Calculations on the (111) surface of intermetallic La<sub>2</sub>Cu<sub>2</sub>In in No. 127 with DFT-r2SCAN yield a work function Φ of 2.97 eV. With DFT-r2SCAN, we obtain for the (100) surface of tantalum chromium silicide (Ta<sub>2</sub>Cr<sub>3</sub>Si) in No. 63 (no spin) a work function Φ of 4.08 eV. With r²SCAN+rVV10, we obtain for the (10-14) surface of mercury indium sulfide (Hg<sub>2</sub>In<sub>2</sub>S) in No. 166 a work function Φ of 4.04 eV. With DFT-r2SCAN, we obtain for the (310) surface of B2 TiZn in Pm-3m a work function Φ of 3.91 eV. Calculations on the (001) surface of intermetallic Mn<sub>4</sub>Co<sub>3</sub> in No. 139 with DFT-r2SCAN yield a work function Φ of 3.93 eV. With DFT-r2SCAN, we obtain for the (11-22) surface of nickel copper silicide (Ni<sub>5</sub>CuSi<sub>3</sub>) in No. 193 (no spin) a work function Φ of 4.90 eV. With DFT-r2SCAN, we obtain for the (10-10) surface of LiY3Zn2 in P-3m1 a work function Φ of 3.06 eV. With DFT-r2SCAN, we obtain for the (001) surface of titanium oxide (Ti<sub>8</sub>O<sub>9</sub>) in No. 12 a work function Φ of 3.25 eV. With DFT-r2SCAN, we obtain for the (100) surface of δ-TaN in Fm-3m a work function Φ of 2.85 eV. Experiment gives TaN (phase not stated) a work function of 4.3 eV (film, approximate, gate metal). With DFT-r2SCAN, we obtain for the (100) surface of intermetallic Lu<sub>2</sub>Cu<sub>2</sub>Sn in No. 127 a work function Φ of 3.35 eV. With r²SCAN+rVV10, we obtain for the (112) surface of TiCu3 in Fm-3m a work function Φ of 4.34 eV. Calculations on the (11-20) surface of intermetallic TiIr<sub>3</sub>Al<sub>2</sub> in No. 164 with DFT-r2SCAN yield a work function Φ of 4.92 eV. Calculations on the (01-12) surface of μ-Co<sub>7</sub>Mo<sub>6</sub> with DFT-r2SCAN yield a work function Φ of 4.54 eV. With DFT-r2SCAN, we obtain for the (013) surface of BaAg2In2 in Pnma a work function Φ of 3.30 eV. Calculations on the (311) surface of intermetallic V<sub>2</sub>TcRu in No. 225 with DFT-r2SCAN yield a work function Φ of 4.00 eV. With DFT-r2SCAN, we obtain for the (2-1-12) surface of N<sub>2</sub>OTi<sub>6</sub> in No. 162 a work function Φ of 3.12 eV. With r²SCAN+rVV10, we obtain for the (511) surface of bismuth scandium sulfide (BiScS<sub>2</sub>) in No. 15 a work function Φ of 4.90 eV. Calculations on a BiIr2O6(0001) slab in P-31m with r²SCAN+rVV10 yield a work function Φ of 4.41 eV. With DFT-r2SCAN, we obtain for the (211) surface of TiVRe2 in Fm-3m a work function Φ of 4.15 eV. Calculations on the (120) surface of hafnium selenide (Hf<sub>5</sub>Se<sub>4</sub>) in No. 87 with DFT-r2SCAN yield a work function Φ of 3.38 eV. With DFT (LDA), we obtain for the (310) surface of intermetallic Mo<sub>5</sub>Cr<sub>4</sub> in No. 139 (no spin) a work function Φ of 4.19 eV. With r²SCAN+rVV10, we obtain for the (001) surface of zirconium bismuth telluride (Zr<sub>3</sub>BiTe) in No. 11 a work function Φ of 3.69 eV. Calculations on the (001) surface of LaSbTe in No. 129 with r²SCAN+rVV10 yield a work function Φ of 5.46 eV. With DFT-r2SCAN, we obtain for the (011) surface of palladium germanide (Pd<sub>4</sub>Ge) in No. 2 a work function Φ of 4.91 eV.